Computed values

Q: What does r2SCAN give for tetragonal In8Mg2Pt (space group P4/mmm, #123)?
A: The avg. Bader charge (Mg) is 1.43 e, the avg. Bader charge (Pt) is -1.27 e and the avg. Bader charge (In) is -0.20 e.

Task: estimate the r2SCAN+U+rVV10 result for monoclinic CrF6Sn2 (space group C2/c, #15).
Answer: hole effective mass along a direction 3° from [10−1] 4.7 m0

Q: What does r2SCAN+U+rVV10 give for trigonal Cl6CoCsSb (space group P312, #149)?
A: The μ_Co is 2.68 μ_B and the μ_Cl is 0.03 μ_B.

Task: estimate the r2SCAN result for cubic Nb6PdTa (space group Pm-3, #200).
Answer: N(E_F) including spin-orbit coupling 1.49 per eV per atom

Task: estimate the r2SCAN result for monoclinic Cr4S8TlV (space group Cm, #8).
Answer: separation of the two highest valence bands in the VBM spin channel 0.23 eV

Task: estimate the r2SCAN result for hexagonal Br2Ca7H12 (space group P-6, #174).
Answer: NN Ca–H separation 2.22 Å and NN Ca–Br separation 3.00 Å

Q: What does r2SCAN give for Zn (space group P63/mmc)?
A: The avg. Bader charge (Zn) is 0.00 e.

Task: estimate the r2SCAN result for Sc3Pd2Zn7 (space group R-3m).
Answer: shortest Zn–Zn distance 2.54 Å, NN Pd–Zn separation 2.59 Å, NN Sc–Pd separation 2.98 Å and NN Sc–Zn separation 3.01 Å

Q: What does r2SCAN+rVV10 give for monoclinic C7H4BrNO3 (space group P21/c, #14)?
A: The number of 2p electrons per carbon atom in filled states is 2.6, the occupied C 2p band center relative to the valence band maximum is -4.67 eV, the number of 1s electrons per hydrogen atom in filled states is 0.7, the occupied H 1s band center relative to the valence band maximum is -5.53 eV, the number of 2p electrons per oxygen atom in filled states is 4.4 and the occupied O 2p band center relative to the valence band maximum is -3.40 eV.

Task: estimate the r2SCAN result for orthorhombic Ir2NbTi3 (space group Cmmm, #65).
Answer: D(E_F) 0.46 per eV per atom

Task: estimate the r2SCAN result for Hf6C3O2N (space group C2/m).
Answer: N(E_F) including spin-orbit coupling 0.23 per eV per atom and binding energy per atom relative to free atoms (SOC included) 7.57 eV atom⁻¹

Task: estimate the r2SCAN+U result for LiCuMnO4 (space group Imma).
Answer: electron effective mass along b 0.73 m0, m_e*[001] 0.75 m0 and electron mass parallel to the a-axis 0.84 m0